Calculated properties

4H-carborundum, defect pair of vanadium incorporated on the Si sublattice and a C vacancy, 4H polytype, charge -2, spin 1/2, on the hexagonal site of C and the quasi-cubic site of Si, about Cs symmetry, nucleus: Si with 3 C at 1.91 to 1.92 Å and 1 V at 2.49 Å, 2.49 Å from the atom with the most spin by PBEsol on HSE06 geometries -> atomic spin population (Voronoi partitioning) -0.012 electrons